Calculated properties

compound, space group, system, experiment, functional, result
GeSi5, Imm2, "(010) surface, 11.7 Å film, hydrogen-capped", -, DFT-PBE, excess energy per unit surface area vs. the bulk and free H2 molecules 0.139 J/m2
ordered Zr0.75Ti0.25C, Pm-3m, "B dopant on a C site (B(C)) (next to 6 Zr), 1 of 16 replaced", -, DFT (LDA), N(E) within ~0.4 eV of EF 0.185 states/eV per atom
MnRh, Pm-3m, -, "MnRh (tetragonal CuAu (L1_0) type, P4/mmm): ordered moment = 2.3 μB (for Mn, 77 K, neutron diffraction)", r2SCAN+rVV10, N(E) within ~0.2 eV of EF 0.816 states/eV per atom; spin polarization near the Fermi level 72.27 %; largest on-site spin moment 3.661 μB
ordered Ga0.75Al0.25N, Cm, "(010) surface plane, 4.8-Å-thick slab", -, DFT-PBE, ionisation energy 5.51 eV